Q: What does r²SCAN+rVV10 give for the reaction SiH2* → SiH* + H* (decomposition of an adsorbed fragment; the group's H moves to a surface Si atom that is two bonds from its site) bridging the two atoms of one dimer (Si and Si) on Si(001) 2×1 surface without co-adsorbates (2.36 nm² cell)?
A: The ΔE_ZPE of activation is -0.10 eV.

Q: What does r²SCAN+rVV10 give for the etch step (*O)Si(OH)3 + HCOOH(g) → *OH + Si(OCHO)(OH)3(g) (HCOOH breaking the last Si-O back bond; once the site has reacted with 2 H2O) on hydroxylated α-cristobalite SiO2(101) (4.9 OH/nm², single silanols) (1.63 nm² cell)?
A: The barrier ZPE correction (referenced to the adsorbed initial state) is 0.02 eV, the change in zero-point energy from the separated reactants to the transition state is 0.08 eV, the ΔE_ZPE of adsorption into the pre-reaction state is 0.06 eV and the ZPE(separated products) − ZPE(separated reactants) is -0.08 eV.